compound, case, functional, remark, result
Ru(0001) with a quarter monolayer of atomic oxygen adsorbed at hcp hollows in a (2×2) arrangement, "C atom (bonded to 3 H and Si) of intact adsorbed SiMeCl3, at a coverage of 0.99/nm²", r²SCAN+rVV10, "at best metastable, as a reacted form is lower", bond length C-H 1.09 Å; bond length C-Si 1.83 Å; height above the adsorbate-free surface's top heavy atom 2.8 Å
CH2CH2I adsorbed on Ir(111) precovered with 1.9 (MeCp) per nm², 1.61 nm² cell, RPBE//rev-vdW-DF2, the same calculation in rev-vdW-DF2 missed its lab check on clean surfaces, "formation energy (against CH4(g), HI(g) and H2(g)) 2.39 eV"